Computed values

Q: What does HSEsol give for Ga2Zn2Y (No. 139)?
A: The C44 is 54.41 GPa and the isotropic Poisson ratio (VRH) is 0.271.

Q: What does r²SCAN+D3(BJ) give for NbSn4S6Se4 (P3m1)?
A: The cell parameter a is 3.668 angstrom and the unit-cell edge length c is 30.23 angstrom.